First-principles data

Calculations on Pb₂ZnSnSe₄ in P2/m with MACE-MPA-0 (machine-learned potential) yield a volume of 26.6 Å³ per atom.
With r²SCAN, we obtain for Mg2ZnO3 in P4/nmm a volume of 9.4 Å³ per atom.